r2SCAN meta-GGA run on In2Ga2S3Se, ultrathin sheet finished: hole mass (harmonic mean over directions) = 3.545 m_e
WC run on tetragonal MgIn2SiO6 [I4/m, no. 87] (remark: doubtful) finished: hole mass (harmonic mean over directions) = 2.399 m_e